First-principles data

When orthorhombic Os2IrB6 (Pmmn, #59) is calculated with time-dependent r²SCAN, the main peak position of the TDDFT energy-loss function is 28.3 eV.

When orthorhombic LiAlSiS4 (Pnma, #62) is calculated with time-dependent r²SCAN, the main peak position of the TDDFT energy-loss function is 20.0 eV.

We ran time-dependent r²SCAN on tetragonal LiAlSnS4 (I-4, #82) and found that its main peak position of the TDDFT energy-loss function is 18.0 eV.

When monoclinic Fe7Ge3S13 (Cc, #9) is calculated with time-dependent r²SCAN, the main peak position of the TDDFT energy-loss function is 19.0 eV.